DFT results

Q: What does WC give for LiInO2 in I41/amd (-1% biaxial strain in the (001) plane)?
A: The m_h* (harmonic average over directions) is 0.966 mₑ.

Q: What does DFT-PBEsol give for zinc blende ZnS in F-43m (uniaxial ε_[110] = +2%, ε_⊥ = 0)?
A: The m_h* (harmonic average over directions) is 0.355 mₑ and the strain energy is 2.257 meV per atom.
Experimentally, unstrained ZnS (zincblende, F-43m) has a hole mass of 0.59 m_e (300 K).

Q: What does DFT-PBEsol give for rock salt CsCl in Fm-3m (remark: doubtful)?
A: The m_h* (harmonic average over directions) is 1.801 mₑ.

Q: What does DFT (LDA) give for Ga2YN3 in I-4m2?
A: The m_h* (harmonic average over directions) is 0.882 mₑ.